{"compound": "orthorhombic Pd2 Ta1", "space_group": "Immm, no. 71", "system": "uniaxial strain ∥ [001]: -0.75%", "method": "rVV10", "density of electronic states g(E) within roughly 0.2 eV on either side of the Fermi level [states/eV per atom]": 0.620, "average electron speed at the Fermi level [10⁵ m/s]": 4.967, "strain-induced change in total energy [meV atom⁻¹]": 0.610, "applied uniaxial stress (σ > 0 for tension) [GPa]": -1.701}
{"compound": "tetragonal Co1 Pd3", "space_group": "P4/mmm, no. 123", "system": "-1% (001) biaxial strain", "method": "SOGGA", "density of electronic states g(E) within roughly 0.2 eV on either side of the Fermi level [states/eV per atom]": 0.996, "spin polarization near the Fermi level [%]": -49.51, "highest spin moment of any atom [μ_B]": 2.000, "strain-induced change in total energy [meV atom⁻¹]": 1.806, "average of the two in-plane principal stresses (tension taken as positive) [GPa]": -2.347, "experimental value": "unstrained Co1 Pd3 (phase not stated): ordered moment = 2 μB (for Co, neutron diffraction)"}